DFT results

r2SCAN meta-GGA predicts that Ta5Mo2 [R-3m] has a crystal density of 15.09 g/cm^3, a mean nearest-neighbour distance of 2.728 angstrom, a lattice constant a of 4.624 angstrom, a lattice constant c of 19.56 angstrom and an average distance from the Mo site to its 8 nearest neighbors of 2.792 angstrom.